Simulation summary

bare (010) surface of NiSi (space group Pnma, b < a and b < c), surface Ni atom (bonded to 4 Si, and to C of the adsorbate; 0.1 Å above the adsorbate-free surface's top heavy atom) beside reacted hexafluorobutadiene (split into C4F5 (on Ni and Si) and F (on Si)), 0.89 nm⁻² coverage
functional: PBEsol ΔSCF on r2SCAN+rVV10 geometries
remark: its lab check passed, but had no case like this; the thin slab distorts; the surface is metastable, as it has a lower form; its calibration, in a metal, may not carry over; other products may be lower
core-level Ni 2p3/2 binding energy (from the Fermi level, calibrated to one measured line): 853.21 eV

clean (110) surface of NiAl, surface Ni atom (bonded to H, 6 Al and 4 Ni; 0.1 Å below the adsorbate-free surface's top heavy atom; one of 2 alike) beside adsorbed atomic H, 1.08 nm⁻² coverage
functional: r2SCAN ΔSCF on r2SCAN+rVV10 geometries
remark: its lab check passed, but had no case like this
core-level Ni 2p3/2 binding energy (from the Fermi level, calibrated to one measured line): 852.72 eV
core-level Ni 2p3/2 binding-energy shift (relative to the substrate's own line): -0.15 eV
initial-state part of the Ni 2p3/2 shift (relative to the substrate's own line): -0.15 eV
final-state (screening) part of the Ni 2p3/2 shift (relative to the substrate's own line): 0.00 eV